Relaxed structures from a DFT study of gaseous YEt2(NH2); name: amidodiethylyttrium

They can include metastable forms and fragments. An ion may have rearranged or come apart. Learned potentials proposed many of the starting structures.

The neutral form of YEt2(NH2) (4 C, 12 H, 1 N and 1 Y atoms, singlet), relaxed in ωB97X-D3(BJ):
18
pbc="F F F"
Y -0.452 0.689 0.096
C 0.131 -0.882 -2.029
C 0.165 0.649 -2.158
H 1.099 -1.293 -1.691
H -0.626 -1.261 -1.279
H -0.155 -1.442 -2.936
H -0.617 0.993 -2.859
H 1.14 0.984 -2.546
C 1.04 -0.818 1.78
C 1.12 0.716 1.826
H 1.753 -1.251 1.056
H 0.028 -1.213 1.466
H 1.197 -1.343 2.737
H 0.74 1.092 2.793
H 2.163 1.053 1.718
N -2.52 1.026 0.585
H -2.915 1.161 1.51
H -3.29 1.139 -0.067

The cation of YEt2(NH2) (4 C, 12 H, 1 N and 1 Y atoms, charge +1, doublet), relaxed in ωB97X-D3(BJ):
18
pbc="F F F"
Y 0.428 -0.323 0.443
C -1.912 -1.201 1.38
C -1.803 -0.018 0.414
H -2.219 -0.918 2.397
H -0.931 -1.761 1.57
H -2.571 -2.011 1.034
H -2.19 0.912 0.857
H -2.342 -0.206 -0.529
C 1.114 0.857 -1.885
C 1.56 -0.568 -1.985
H 1.662 1.441 -1.12
H 1.324 1.381 -2.838
H 0.019 0.971 -1.747
H 2.625 -0.814 -1.895
H 0.924 -1.303 -2.497
N 1.298 0.932 1.85
H 0.765 1.639 2.349
H 2.249 0.992 2.2

The anion of YEt2(NH2) (4 C, 12 H, 1 N and 1 Y atoms, charge -1, doublet), relaxed in ωB97X-D3(BJ):
18
pbc="F F F"
Y -0.442 1.636 -0.013
C 0.409 -0.847 -2.001
C 0.166 0.667 -2.125
H 1.212 -1.069 -1.273
H -0.493 -1.369 -1.631
H 0.699 -1.351 -2.948
H -0.617 0.859 -2.889
H 1.082 1.162 -2.516
C 0.578 -0.759 2.041
C 1.079 0.601 1.526
H 0.337 -1.446 1.209
H -0.354 -0.65 2.627
H 1.295 -1.301 2.694
H 1.302 1.269 2.385
H 2.049 0.465 1.001
N -2.408 0.864 0.536
H -2.587 0.164 1.247
H -3.307 1.106 0.132

The neutral form of YEt(NH2) (2 C, 7 H, 1 N and 1 Y atoms, doublet), relaxed in ωB97X-D3(BJ):
11
pbc="F F F"
Y -0.191 -0.726 1.798
C 0.659 0.841 -1.056
C 1.092 0.675 0.415
H -0.355 1.25 -1.131
H 1.315 1.51 -1.626
H 0.651 -0.119 -1.582
H 1.139 1.672 0.888
H 2.136 0.315 0.441
N -1.835 -1.636 0.812
H -2.091 -1.507 -0.162
H -2.52 -2.277 1.203

The cation of YEt(NH2) (2 C, 7 H, 1 N and 1 Y atoms, charge +1, singlet), relaxed in ωB97X-D3(BJ):
11
pbc="F F F"
Y 0.756 -0.151 -1.303
C -0.023 1.284 0.761
C -1.015 0.691 -0.245
H -0.267 1.083 1.804
H 1.029 0.852 0.705
H 0.123 2.359 0.641
H -1.632 1.462 -0.709
H -1.666 -0.054 0.216
N 0.897 -2.125 -0.747
H 1.631 -2.807 -0.905
H 0.168 -2.596 -0.218

The anion of YEt(NH2) (2 C, 7 H, 1 N and 1 Y atoms, charge -1, singlet), relaxed in ωB97X-D3(BJ):
11
pbc="F F F"
Y 0.925 -0.426 1.696
C -0.075 0.154 -1.55
C 1.122 -0.276 -0.683
H -0.43 1.152 -1.267
H 0.136 0.187 -2.63
H -0.925 -0.526 -1.415
H 1.973 0.407 -0.872
H 1.479 -1.268 -1.019
N -1.041 0.104 2.426
H -1.86 0.398 1.906
H -1.303 0.095 3.409
